Simulation summary

With PBEsol on HSE06 geometries, we obtain for a vacancy of Ga next to interstitial F in wurtzite GaN (space group P63mc) (charge +1, spin 3/2, about C3v symmetry, nucleus: Ga with 4 N at 1.94 to 1.95 Å, 3.46 Å from the atom with the most spin, mean of 3 alike) (remark: a state with opposed spins is lower; the ground state is unsure; the isotropic part lacks core polarization) an isotropic hf interaction constant a of ⁶⁹Ga of -3.91 MHz and a ⁶⁹Ga anisotropic hyperfine parameter b (A∥ = a + 2b) of 0.25 MHz.